First-principles data

Within r2SCAN, the Si_Ru–Si_Ru defect pair in Ru (space group P63/mmc) (96-site supercell, pair separation 5.02 Å, ideal site separation 5.06 Å, 1 common host neighbor) is found to have a relaxation volume change ΔV_rel on pairing of -0.1 Å^3, a largest shift in position of any host atom of 0.02 Å, a net Bader charge of silicon of 0.34 e, a shortest silicon-ruthenium distance of 2.63 Å and an offset Δr(Si) from the lattice site of 0.02 Å.